Relaxed structures from a DFT study of these cases:
- the reaction Al(NH2)* + F* + NH3(g) → Al(NH2)2* + HF(g) at the added Al atom (originally bonded to 5 F) on α-AlF3(01-12) with one added AlF3 unit
- the reaction Al(NH2)2* + F* → AlF(NH2)2(g) at the added Al atom (originally bonded to 5 F) on α-AlF3(01-12) with one added AlF3 unit
- the reaction Al* + 3 F* → AlF3(g) at the added Al atom (originally bonded to 5 F) on α-AlF3(01-12) with one added AlF3 unit
- the reaction Al* + 3 F* + 2 NH3(g) → AlF(NH2)2(g) + 2 HF(g) at the added Al atom (originally bonded to 5 F) on α-AlF3(01-12) with one added AlF3 unit
- the etch reaction AlF3(s) + 2 NH3(g) → AlF(NH2)2(g) + 2 HF(g) of bulk AlF3 (R-3c)
- the added Al atom (originally bonded to 5 F) carrying 1 NH2 (the surface has 1 F fewer) on α-AlF3(01-12) with one added AlF3 unit
- the added Al atom (originally bonded to 5 F) carrying 2 NH2 (the surface has 2 F fewer) on α-AlF3(01-12) with one added AlF3 unit

They can include metastable forms and reference structures, such as a clean host or a free molecule. Learned potentials proposed many of the starting structures, and made any amorphous part.

A slab (Al49F145H4N2), relaxed in r2SCAN+rVV10 with the first 56 atoms held:
200
Lattice="13.872 0 0 0.5614 13.8607 0 0 0 32.5" pbc="T T F"
F 6.68 0.451 6
F 13.616 0.451 6.001
F 3.353 3.916 6
F 10.285 3.914 6.001
F 6.958 7.379 6.001
F 13.898 7.383 6
F 3.633 10.847 6
F 10.57 10.849 6.001
F 1.965 0.369 7.363
F 8.901 0.369 7.363
F 3.991 1.794 7.396
F 10.927 1.794 7.397
F 5.574 3.834 7.363
F 12.509 3.834 7.362
F 0.663 5.26 7.395
F 7.6 5.259 7.396
F 2.246 7.3 7.363
F 9.181 7.299 7.362
F 4.272 8.725 7.396
F 11.207 8.725 7.395
F 5.854 10.765 7.363
F 12.791 10.765 7.363
F 0.944 12.19 7.396
F 7.88 12.19 7.396
Al 0.153 0.141 7.579
Al 7.089 0.141 7.579
Al 3.762 3.606 7.579
Al 10.697 3.606 7.58
Al 0.434 7.072 7.579
Al 7.37 7.071 7.579
Al 4.042 10.536 7.579
Al 10.978 10.537 7.579
Al 3.605 0.18 7.966
Al 10.541 0.18 7.967
Al 0.277 3.646 7.966
Al 7.214 3.645 7.967
Al 3.886 7.111 7.966
Al 10.822 7.111 7.965
Al 0.559 10.576 7.966
Al 7.494 10.576 7.966
F 6.93 1.913 8.076
F 13.866 1.913 8.076
F 2.002 3.298 8.083
F 8.938 3.297 8.086
F 3.603 5.378 8.076
F 10.539 5.378 8.075
F 5.611 6.763 8.085
F 12.546 6.763 8.082
F 7.211 8.843 8.075
F 14.147 8.843 8.077
F 2.283 10.227 8.084
F 9.219 10.228 8.083
F 3.883 12.308 8.076
F 10.819 12.308 8.077
F 5.891 13.693 8.084
F 12.827 13.693 8.084
F 11.044 3.352 9.425
F 0.81 6.837 9.409
F 7.744 6.804 9.425
F 4.418 10.25 9.416
F 11.35 10.274 9.428
F 8.043 13.732 9.42
F 4.096 3.35 9.463
F 1.078 13.779 9.466
F 3.295 0.616 9.604
F 10.251 0.607 9.622
F 13.88 4.025 9.613
F 6.946 4.065 9.624
F 3.561 7.526 9.612
F 10.498 7.539 9.611
F 7.18 10.994 9.617
F 14.117 10.962 9.623
F 5.478 0.588 10.845
F 4.569 12.383 10.829
F 12.408 0.611 10.95
F 7.651 2.01 10.902
F 4.266 5.464 10.894
F 11.201 5.494 10.895
F 5.724 7.517 10.863
F 12.654 7.583 10.886
F 0.943 8.935 10.947
F 7.869 8.941 10.896
F 2.403 10.968 10.888
F 9.339 10.999 10.89
F 11.499 12.415 10.886
F 9.077 4.092 10.961
Al 7.223 0.274 11.137
F 0.687 2.022 11.065
F 2.125 4.053 11.06
Al 0.533 7.212 11.131
Al 7.469 7.198 11.142
Al 4.156 10.656 11.128
Al 11.093 10.681 11.145
Al 0.289 0.256 11.234
Al 3.905 3.719 11.225
Al 10.814 3.745 11.155
Al 3.763 0.252 11.308
Al 4.008 7.189 11.339
Al 10.942 7.227 11.344
Al 10.689 0.287 11.361
Al 7.363 3.736 11.378
Al 0.379 3.77 11.353
Al 0.687 10.663 11.374
Al 7.625 10.672 11.355
F 12.51 3.38 11.524
F 13.951 5.539 11.464
F 3.518 1.997 11.641
F 10.403 2.049 11.627
F 5.641 3.359 11.574
F 7.087 5.501 11.627
F 2.248 6.866 11.598
F 9.188 6.891 11.611
F 3.768 8.96 11.606
F 10.678 8.988 11.615
F 5.872 10.346 11.617
F 12.801 10.339 11.628
F 7.381 12.436 11.619
F 14.309 12.399 11.601
F 2.591 13.761 11.589
F 9.493 13.801 11.612
F 6.902 0.736 12.882
F 10.668 4.208 12.939
F 14.093 7.517 12.926
F 7.139 7.65 12.884
F 3.845 11.129 12.87
F 10.794 11.157 12.888
F 0.043 0.535 12.979
F 3.804 4.158 12.952
F 4.405 6.946 13.05
F 4.797 13.739 12.995
F 11.043 0.008 13.081
F 7.743 3.49 13.116
F 0.421 3.875 13.117
F 11.321 6.964 13.063
F 1.054 10.378 13.107
F 8.008 10.391 13.08
F 2.218 0.633 14.263
F 4.357 2.029 14.317
F 2.336 7.523 14.342
F 9.06 0.636 14.446
F 11.222 2.171 14.391
F 9.278 7.607 14.367
F 4.526 9.046 14.399
F 11.45 9.096 14.395
F 5.99 11.014 14.423
F 8.154 12.527 14.403
Al 7.323 0.402 14.524
F 5.754 4.09 14.535
F 7.863 5.614 14.529
Al 7.54 7.345 14.536
Al 4.251 10.779 14.51
Al 11.184 10.834 14.541
F 12.934 11.025 14.515
F 1.286 12.478 14.484
F 2.235 3.406 14.555
Al 10.915 3.888 14.625
Al 0.612 7.331 14.601
Al 3.926 0.339 14.736
F 13.916 2.12 14.743
Al 4.001 3.777 14.736
Al 0.459 0.374 14.76
Al 10.847 0.408 14.905
Al 0.543 3.791 14.924
Al 4.104 7.289 14.866
Al 11.023 7.368 14.881
Al 7.759 10.784 14.914
Al 7.479 3.847 14.978
F 3.745 5.535 15.044
F 0.873 5.597 14.995
Al 0.842 10.789 14.958
F 5.686 0.046 15.122
F 12.59 0.031 15.086
F 9.289 3.537 15.148
F 12.62 4.137 15.111
F 10.69 5.578 15.091
F 5.911 7.013 15.108
F 12.818 7.055 15.102
F 2.65 10.445 15.128
F 9.554 10.485 15.11
F 4.134 12.447 15.123
F 7.177 2.027 15.165
F 0.522 8.975 15.186
F 7.424 8.988 15.155
F 11.035 12.47 15.157
F 3.555 0.796 16.408
F 3.764 7.706 16.447
F 10.578 0.882 16.485
F 10.721 7.777 16.468
F 7.459 11.226 16.491
N 0.991 0.679 16.604
N 3.744 3.343 16.611
F 1.005 3.427 16.622
F 7.24 4.183 16.595
F 0.606 11.173 16.565
H 4.595 2.992 17.049
H 1.89 13.685 17.048
H 0.139 0.888 17.126
Al 2.312 2.071 17.068
H 3.563 4.211 17.114
F 2.338 2.029 18.718

A slab (Al49F145H4N2), relaxed in r2SCAN+rVV10 with the first 56 atoms held:
200
Lattice="13.872 0 0 0.5614 13.8607 0 0 0 32.5" pbc="T T F"
F 6.68 0.451 6
F 13.616 0.451 6.001
F 3.353 3.916 6
F 10.285 3.914 6.001
F 6.958 7.379 6.001
F 13.898 7.383 6
F 3.633 10.847 6
F 10.57 10.849 6.001
F 1.965 0.369 7.363
F 8.901 0.369 7.363
F 3.991 1.794 7.396
F 10.927 1.794 7.397
F 5.574 3.834 7.363
F 12.509 3.834 7.362
F 0.663 5.26 7.395
F 7.6 5.259 7.396
F 2.246 7.3 7.363
F 9.181 7.299 7.362
F 4.272 8.725 7.396
F 11.207 8.725 7.395
F 5.854 10.765 7.363
F 12.791 10.765 7.363
F 0.944 12.19 7.396
F 7.88 12.19 7.396
Al 0.153 0.141 7.579
Al 7.089 0.141 7.579
Al 3.762 3.606 7.579
Al 10.697 3.606 7.58
Al 0.434 7.072 7.579
Al 7.37 7.071 7.579
Al 4.042 10.536 7.579
Al 10.978 10.537 7.579
Al 3.605 0.18 7.966
Al 10.541 0.18 7.967
Al 0.277 3.646 7.966
Al 7.214 3.645 7.967
Al 3.886 7.111 7.966
Al 10.822 7.111 7.965
Al 0.559 10.576 7.966
Al 7.494 10.576 7.966
F 6.93 1.913 8.076
F 13.866 1.913 8.076
F 2.002 3.298 8.083
F 8.938 3.297 8.086
F 3.603 5.378 8.076
F 10.539 5.378 8.075
F 5.611 6.763 8.085
F 12.546 6.763 8.082
F 7.211 8.843 8.075
F 14.147 8.843 8.077
F 2.283 10.227 8.084
F 9.219 10.228 8.083
F 3.883 12.308 8.076
F 10.819 12.308 8.077
F 5.891 13.693 8.084
F 12.827 13.693 8.084
F 11.039 3.349 9.419
F 0.809 6.827 9.409
F 7.742 6.804 9.427
F 4.42 10.248 9.416
F 11.351 10.272 9.427
F 8.044 13.732 9.422
F 4.091 3.349 9.46
F 1.078 13.774 9.467
F 3.298 0.619 9.604
F 10.254 0.605 9.622
F 13.897 4.039 9.615
F 6.949 4.064 9.624
F 3.562 7.527 9.614
F 10.494 7.541 9.61
F 7.182 10.994 9.618
F 14.118 10.971 9.622
F 5.483 0.59 10.849
F 4.571 12.382 10.825
F 7.656 2.008 10.904
F 4.264 5.464 10.887
F 11.199 5.492 10.884
F 5.723 7.515 10.87
F 12.654 7.573 10.876
F 0.943 8.935 10.924
F 7.87 8.94 10.897
F 2.407 10.967 10.887
F 9.341 10.997 10.889
F 11.503 12.412 10.884
F 12.412 0.607 10.954
F 0.692 2.02 11.045
F 9.074 4.089 10.968
Al 7.229 0.273 11.14
Al 10.813 3.741 11.146
F 2.129 4.053 11.089
Al 0.532 7.212 11.127
Al 7.469 7.197 11.144
Al 4.159 10.654 11.129
Al 11.096 10.679 11.144
Al 0.294 0.259 11.237
Al 3.908 3.72 11.219
Al 3.766 0.253 11.304
Al 4.007 7.188 11.344
Al 10.941 7.224 11.341
Al 10.693 0.284 11.361
Al 7.361 3.734 11.381
Al 0.378 3.764 11.361
Al 0.691 10.663 11.369
Al 7.628 10.671 11.355
F 12.508 3.375 11.499
F 13.963 5.537 11.497
F 3.52 1.999 11.644
F 10.404 2.045 11.625
F 5.64 3.349 11.558
F 7.083 5.499 11.626
F 2.248 6.87 11.6
F 9.188 6.888 11.612
F 3.772 8.957 11.612
F 10.683 8.985 11.614
F 5.875 10.345 11.617
F 12.805 10.338 11.625
F 7.384 12.435 11.621
F 14.317 12.401 11.613
F 2.596 13.762 11.59
F 9.498 13.796 11.613
F 6.918 0.735 12.889
F 10.676 4.21 12.921
F 14.088 7.56 12.909
F 7.139 7.65 12.885
F 3.849 11.127 12.87
F 10.796 11.153 12.888
F 0.057 0.564 12.984
F 3.851 4.179 12.951
F 4.807 13.732 12.986
F 7.701 3.486 13.125
F 0.39 3.806 13.124
F 4.4 6.925 13.06
F 11.323 6.962 13.059
F 1.063 10.362 13.098
F 8.013 10.391 13.081
F 11.611 13.856 13.079
F 2.231 0.638 14.26
F 4.365 2.033 14.282
F 2.344 7.525 14.336
F 11.246 2.16 14.368
F 9.278 7.598 14.374
F 4.53 9.039 14.403
F 11.449 9.091 14.402
F 5.996 11.011 14.422
F 1.302 12.47 14.442
F 8.164 12.527 14.412
Al 7.339 0.404 14.534
F 9.078 0.631 14.462
F 2.242 3.412 14.513
F 7.852 5.605 14.497
Al 7.538 7.336 14.538
Al 4.258 10.773 14.51
Al 11.189 10.831 14.539
F 12.94 11.018 14.498
Al 10.924 3.879 14.602
Al 0.613 7.346 14.575
Al 3.946 0.34 14.718
Al 3.993 3.767 14.712
F 5.742 4.067 14.654
Al 0.48 0.358 14.764
F 13.935 2.1 14.825
Al 10.871 0.403 14.9
Al 0.554 3.79 14.948
F 0.875 5.613 14.902
Al 4.102 7.272 14.879
Al 11.024 7.358 14.881
Al 0.85 10.791 14.942
Al 7.764 10.779 14.915
Al 7.496 3.843 15.004
F 5.697 0.048 15.111
F 12.611 0.007 15.079
F 9.305 3.51 15.105
F 12.613 4.134 15.094
F 3.744 5.501 15.097
F 10.687 5.568 15.079
F 5.908 7.003 15.114
F 12.824 7.06 15.095
F 2.656 10.447 15.128
F 9.559 10.484 15.111
F 4.143 12.449 15.117
F 7.197 2.024 15.187
F 0.531 8.98 15.187
F 7.424 8.982 15.152
F 11.05 12.465 15.162
F 3.58 0.818 16.38
F 3.67 3.241 16.41
F 3.746 7.71 16.449
F 10.632 0.888 16.483
F 10.733 7.754 16.473
F 0.607 11.205 16.542
F 7.464 11.215 16.493
N 1.039 0.584 16.621
F 7.375 4.231 16.616
N 1.041 3.509 16.792
H 1.981 13.58 17.005
Al 2.34 2.026 17.056
H 0.185 0.715 17.163
H 1.486 4.321 17.217
H 0.238 3.326 17.391
F 2.622 1.991 18.68

A slab (Al49F145H4N2), relaxed in r2SCAN+rVV10 with the first 56 atoms held:
200
Lattice="13.872 0 0 0.5614 13.8607 0 0 0 32.5" pbc="T T F"
F 6.68 0.451 6
F 13.616 0.451 6.001
F 3.353 3.916 6
F 10.285 3.914 6.001
F 6.958 7.379 6.001
F 13.898 7.383 6
F 3.633 10.847 6
F 10.57 10.849 6.001
F 1.965 0.369 7.363
F 8.901 0.369 7.363
F 3.991 1.794 7.396
F 10.927 1.794 7.397
F 5.574 3.834 7.363
F 12.509 3.834 7.362
F 0.663 5.26 7.395
F 7.6 5.259 7.396
F 2.246 7.3 7.363
F 9.181 7.299 7.362
F 4.272 8.725 7.396
F 11.207 8.725 7.395
F 5.854 10.765 7.363
F 12.791 10.765 7.363
F 0.944 12.19 7.396
F 7.88 12.19 7.396
Al 0.153 0.141 7.579
Al 7.089 0.141 7.579
Al 3.762 3.606 7.579
Al 10.697 3.606 7.58
Al 0.434 7.072 7.579
Al 7.37 7.071 7.579
Al 4.042 10.536 7.579
Al 10.978 10.537 7.579
Al 3.605 0.18 7.966
Al 10.541 0.18 7.967
Al 0.277 3.646 7.966
Al 7.214 3.645 7.967
Al 3.886 7.111 7.966
Al 10.822 7.111 7.965
Al 0.559 10.576 7.966
Al 7.494 10.576 7.966
F 6.93 1.913 8.076
F 13.866 1.913 8.076
F 2.002 3.298 8.083
F 8.938 3.297 8.086
F 3.603 5.378 8.076
F 10.539 5.378 8.075
F 5.611 6.763 8.085
F 12.546 6.763 8.082
F 7.211 8.843 8.075
F 14.147 8.843 8.077
F 2.283 10.227 8.084
F 9.219 10.228 8.083
F 3.883 12.308 8.076
F 10.819 12.308 8.077
F 5.891 13.693 8.084
F 12.827 13.693 8.084
F 4.157 3.337 9.415
F 0.815 6.812 9.419
F 7.746 6.806 9.427
F 4.421 10.274 9.426
F 11.352 10.252 9.417
F 8.002 13.736 9.416
F 11.054 3.361 9.472
F 1.067 13.748 9.452
F 3.317 0.603 9.619
F 10.236 0.629 9.596
F 6.929 4.07 9.622
F 13.828 4.076 9.604
F 3.574 7.538 9.615
F 10.513 7.506 9.623
F 7.18 10.997 9.616
F 14.12 10.995 9.617
F 2.146 4.078 10.822
F 11.485 12.392 10.832
F 5.458 0.615 10.924
F 0.681 2.011 10.893
F 7.6 2.015 10.892
F 4.283 5.487 10.88
F 5.738 7.535 10.884
F 12.671 7.53 10.881
F 0.953 8.949 10.883
F 7.881 8.945 10.886
F 2.414 10.994 10.885
F 9.342 10.987 10.888
F 4.584 12.411 10.899
F 12.388 0.578 10.976
F 9.078 4.064 10.966
F 11.213 5.465 10.963
Al 7.197 0.275 11.135
Al 3.885 3.744 11.127
Al 0.551 7.211 11.135
Al 7.489 7.205 11.145
Al 4.163 10.676 11.144
Al 11.098 10.657 11.13
Al 0.288 0.273 11.207
Al 10.83 3.723 11.247
Al 10.653 0.261 11.294
Al 0.43 3.751 11.313
Al 4.024 7.214 11.35
Al 7.625 10.673 11.349
Al 3.743 0.282 11.366
Al 7.358 3.747 11.366
Al 10.96 7.196 11.366
Al 0.699 10.675 11.356
F 9.46 13.781 11.523
F 3.486 2.05 11.614
F 10.416 2.003 11.623
F 5.601 3.42 11.604
F 12.568 3.392 11.615
F 7.094 5.511 11.623
F 14.038 5.519 11.589
F 2.271 6.89 11.614
F 9.202 6.89 11.623
F 3.773 8.977 11.618
F 10.706 8.965 11.611
F 5.876 10.343 11.618
F 12.813 10.343 11.61
F 7.362 12.436 11.616
F 14.316 12.421 11.628
F 2.579 13.778 11.591
F 0.112 0.684 12.939
F 6.99 0.729 12.906
F 3.6 4.208 12.868
F 7.185 7.67 12.887
F 14.115 7.689 12.875
F 3.853 11.139 12.887
F 10.801 11.117 12.876
F 0.928 3.571 12.994
F 10.585 4.087 13.009
F 11.371 13.73 13.01
F 4.123 0.033 13.099
F 7.715 3.47 13.089
F 4.415 6.948 13.072
F 11.35 6.95 13.086
F 1.082 10.395 13.082
F 8.006 10.396 13.072
F 11.15 1.985 14.307
F 12.732 4.221 14.273
F 7.883 5.609 14.445
F 1.007 5.67 14.43
F 2.409 7.636 14.405
F 11.501 9.043 14.424
F 4.565 9.087 14.421
F 6.003 11.048 14.448
F 12.937 11.023 14.446
F 1.296 12.521 14.438
F 8.156 12.532 14.381
F 2.129 0.706 14.502
F 4.298 2.154 14.473
Al 4 3.894 14.52
F 5.737 4.129 14.46
Al 7.593 7.344 14.534
Al 0.668 7.399 14.522
F 9.333 7.576 14.456
Al 4.258 10.82 14.535
Al 11.199 10.759 14.518
Al 7.278 0.397 14.574
Al 0.378 0.414 14.734
F 13.083 13.761 14.703
Al 10.81 0.28 14.753
F 9.038 0.586 14.804
Al 11.046 3.772 14.768
Al 0.58 3.927 14.775
Al 3.856 0.412 14.947
F 0.105 2.201 14.851
Al 7.522 3.857 14.921
Al 4.164 7.343 14.907
Al 11.105 7.283 14.921
Al 0.85 10.829 14.917
Al 7.769 10.785 14.903
F 5.663 0.062 15.132
F 7.138 2.055 15.128
F 9.287 3.493 15.105
F 2.364 3.557 15.064
F 3.838 5.544 15.118
F 10.788 5.526 15.135
F 5.961 7.021 15.105
F 12.931 7.021 15.109
F 7.445 8.995 15.141
F 9.565 10.444 15.075
F 2.644 10.472 15.133
F 4.118 12.464 15.147
F 0.527 9.028 15.164
F 11.028 12.4 15.176
F 0.336 4.211 16.429
F 11.042 0.647 16.508
F 7.249 4.241 16.521
F 10.854 7.729 16.509
F 3.866 7.751 16.493
F 7.532 11.242 16.486
F 0.535 11.276 16.506
F 3.6 0.796 16.555
N 11.681 3.275 16.578
N 0.081 0.553 16.68
H 12.366 3.99 16.839
H 0.911 0.927 17.145
H 14.402 13.478 17.085
Al 12.4 1.598 17.182
H 10.901 3.42 17.223
F 12.285 1.579 18.821
